Computed values

| Compound | System | Method | Remark | dTS(H–N) of the bond formed in the reaction [Å] | dTS(Ti–N) of the bond formed in the reaction [Å] | N–H separation at the saddle point for the bond that breaks [Å] | Ti–N separation at the saddle point for the bond that breaks [Å] | Lower limit on the imaginary-mode wavenumber at the TS [cm⁻¹] | ZPE correction to the transition-state energy, relative to the separated reactants [eV] |
|---|---|---|---|---|---|---|---|---|---|
| amorphous Si3N4 film surface with NH2 and NH site densities of 4.3 and 4.3 nm⁻², respectively | reaction N-H* + Ti(NMe2)4 → N-Ti(NMe2)3* + HNMe2 (Ti(NMe2)4 = tetrakis(dimethylamido)titanium), 1.16 nm² surface unit cell | r2SCAN+rVV10 | one patch of a glass that a learned potential made; the slab has a lower form | 1.30 | 2.30 | 1.28 | 2.14 | 1083 | -0.03 |